Calculated properties

HSE06 run on monoclinic ordered Zr0.5Hf0.5S1.75Se0.25 (space group Cm), pressure: 2 GPa finished: calculated band gap Eg = 1.00 eV
HSE06 run on Ca4As2ClI (space group R-3m), R-3m order with 40% unlike pairs finished: calculated band gap Eg = 2.22 eV
r²SCAN+D3(BJ) run on rhombohedral Bi3InS6 (space group R-3m), R-3m ordering, 17% unlike pairs finished: hole conductivity effective mass (directional harmonic mean) = 0.658 m₀, configurational energy (R3m ordering taken as zero) = 0.518 meV atom⁻¹
r2SCAN run on CaSF (space group C2/m) (remark: doubtful) finished: hole conductivity effective mass (directional harmonic mean) = 4.573 m₀